Crystal & Symmetry & Case & experiment & Functional & Remark & Formation energy [eV/atom] \\
\hline
BiLa4Sb3Y4 & I4mm & - & - & r2SCAN & - & -0.99 \\
BiLa7N2Sb2 & I4/mmm & - & - & r2SCAN & - & -1.24 \\
C2Nb & P63/mmc & - & - & r2SCAN & - & 0.73 \\
CrMoO8Sr4 & Cmmm & - & - & rSCAN & doubtful: it includes the strain energy of another functional's geometry & -2.87 \\
AgAu2Zn & R-3m & - & - & r2SCAN+SOC & doubtful: it includes the strain energy of another functional's geometry & -0.11 \\
SrPtSb & P-6m2 & - & - & PET-MAD-S 1.6 (machine-learned potential) & - & -1.08 \\
pyrite-type O2Zn & - & - & formation enthalpy = -300 kJ/mol & PBEsol & - & -0.83 \\
Ni2PdPtSi2 & P21/m & - & - & N12 & doubtful: it includes the strain energy of another functional's geometry & -0.82 \\
ilmenite-type MgO3Sn & R-3 & - & - & RPA@r2SCAN & - & -2.38 \\
Ge4Nb2Si2Ta & P1 & - & - & PET-OMAD-S (machine-learned potential) & - & -0.47 \\
AlGaMgO4 & Imma & - & - & PBEsol & - & -2.66 \\
CdO6SnW & P42nm & - & - & r2SCAN+rVV10 & - & -1.96 \\
MgSc4Y & P4/mmm & - & - & PBEsol & - & 0.02 \\
Ga2In3N2Sb3 & C2 & - & - & SevenNet-l3i5+D3(BJ) (machine-learned potential) & - & 0.09 \\
I6Mn2Pb & C2/m & sheet, 1L nanosheet & - & r2SCAN+D3(BJ) & - & -0.99 \\
Pt2Te2Se5S3 & P1 & - & - & HSE06+D3(BJ) & - & -0.15 \\